DFT results

Ru2PdNi3GeSi2 (Ama2), at 1.5 GPa by DFT (PBEsol) => density of states within about 0.4 eV of the Fermi level 0.603 states/eV per atom
UReB4 (Cmmm) by r2SCAN meta-GGA => density of states within about 0.4 eV of the Fermi level 0.633 states/eV per atom
trigonal TiV₃Si₂C₆ (P3m1) by BEEF-vdW (remark: doubtful: the average over energy may be far from the value at the Fermi level itself, and can even change the other way) => density of states within about 0.4 eV of the Fermi level 0.440 states/eV per atom
monoclinic ordered Pd₃Te₀.₅Se₃.₅ (Cm) by rev-vdW-DF2 => density of states within about 0.4 eV of the Fermi level 0.410 states/eV per atom
V2S5 (P21/m), +1% uniaxial strain along [010] by r2SCAN+D3(BJ) => density of states within about 0.4 eV of the Fermi level 0.186 states/eV per atom
Hf3ZrSb2As2 (P-3m1) by HSE06 hybrid DFT (remark: doubtful: the average over energy may be far from the value at the Fermi level itself, and can even change the other way) => density of states within about 0.4 eV of the Fermi level 0.222 states/eV per atom
monoclinic Cu₂CdSnS₃Se (Cm), Cm-type order, 50% pairs of dissimilar atoms by r2SCAN-L => density of states within about 0.4 eV of the Fermi level 0.278 states/eV per atom
ZrTa7C4 (Pm) by rev-vdW-DF2 => density of states within about 0.4 eV of the Fermi level 0.500 states/eV per atom
cubic MgLaYAl (F-43m) by HSE06 hybrid DFT => density of states within about 0.4 eV of the Fermi level 0.525 states/eV per atom
trigonal Ti₃VSi₂N₂ (P-3m1), keeping the Ti₃VAl₂N₂ lattice by DFT (PBEsol) => density of states within about 0.4 eV of the Fermi level 0.582 states/eV per atom
VSb3Se8 (R-3m) by vdW-DF => density of states within about 0.4 eV of the Fermi level 0.390 states/eV per atom, spin polarisation near the Fermi level 16.52 %, largest spin moment on one atom 1.526 μB
orthorhombic TiWCo₅RhAl₄ (Pmmm) by r2SCAN meta-GGA => density of states within about 0.4 eV of the Fermi level 0.370 states/eV per atom, spin polarisation near the Fermi level 47.31 %, largest spin moment on one atom 1.100 μB
orthorhombic Ga₂In₂B₂AsSb₅ (Pmm2) by DFT (PBEsol) => density of states within about 0.4 eV of the Fermi level 0.071 states/eV per atom
tetragonal MnAl₃ (P4₂/mnm), (001)-plane biaxial strain: +0.8% by MN15-L => density of states within about 0.4 eV of the Fermi level 0.491 states/eV per atom, spin polarisation near the Fermi level -44.30 %, largest spin moment on one atom 2.449 μB
Pt7NiGe4 (C2/m), on the lattice of Co7NiGe4 by HSE03 => density of states within about 0.4 eV of the Fermi level 0.351 states/eV per atom
orthorhombic Nb₃Mo₂Ru (Cmmm) by SOGGA => density of states within about 0.4 eV of the Fermi level 0.592 states/eV per atom